r2SCAN run on CoSi₂ (Fm3̄m), Cr hopping between interstitial positions finished: Bader charge on Cr in the most stable configuration = 0.66 e, μ(Cr) in the lowest-energy state = 1.91 μB, ground-state relaxation volume = 6.9 Å^3, shortest Cr–Si interatomic distance in the most stable configuration = 2.44 Å, shortest Cr–Co interatomic distance in the most stable configuration = 2.61 Å
r2SCAN run on Au (Fm3̄m), Cr diffusing by the vacancy mechanism, replacing gold, with a gold-site vacancy as its partner finished: QTAIM (Bader) net atomic charge of Cr at the saddle point = 1.00 e, m_Cr at the TS = 4.01 μB, relaxation volume at the saddle point = -5.0 Å^3, d_min(Cr-Au) at the TS = 2.66 Å
r2SCAN run on V₂N (P3̄1m), Crᵢ finished: Cr Bader charge = -0.74 e, Cr magnetic moment = 0 μB, V_rel = 13.7 Å^3, d_min(Cr-V) = 1.95 Å
r2SCAN run on Mo2N (I41/amd), Cr migration by the interstitial mechanism finished: Bader charge on Cr in the most stable configuration = 0.36 e, μ(Cr) in the lowest-energy state = 0 μB, ground-state relaxation volume = 15.4 Å^3, shortest Cr–N interatomic distance in the most stable configuration = 2.06 Å, shortest Cr–Mo interatomic distance in the most stable configuration = 2.17 Å